1. Ta$_2$Zn intermetallic (Fmmm, no. 69), uniaxially strained by +1% along [010]: PBEsol reflectivity R(λ = 589 nm) 54.55 %, RI at 589 nm 3.035, Im(ñ) at 589 nm 3.230, RI at 193 nm 1.520, Im(ñ) at 193 nm 2.591
2. Fe$_3$CoMnNi intermetallic (P4mm, no. 99), (001)-plane biaxial strain: +0.8%: PBEsol DOS near E$_F$ (about ±0.2 eV) 1.327 states/eV per atom, near-E$_F$ spin polarization -23.04 %, maximum atom-resolved spin moment 2.725 μ_B, E$_{strain}$ 0.425 meV per atom, mean biaxial stress (tension positive) 1.028 GPa
3. PSb$_2$Y$_3$ (P-3m1, no. 164), (0001)-plane biaxial strain: +1.5%: PET-OMAD-S (machine-learned potential) V/N 26.6 Å³/atom
4. Mo3MnSe8 (R-3m), on the lattice of Cr3MnSe8: HSE06 (remark: doubtful) theoretical E$_{gap}$ 0.00 eV
5. MgNbFeAl (F-43m): PBEsol effective mass of electrons 0.33 m_e
6. barium palladium rhodium germanide BaPdRhGe$_2$ (F222, no. 22), F222 atomic arrangement: MACE-MPA-0 (machine-learned potential) formation enthalpy -0.70 eV atom⁻¹
7. Cs2ScBr5 (P4/mmm): PBEsol G$_{Hill}$ 6.16 GPa, Hill Young's modulus E$_H$ 15.59 GPa, C11 19.38 GPa, C12 1.82 GPa, C13 5.65 GPa
8. La5InSe4 (I4/m): PBEsol V/N 28.6 Å³/atom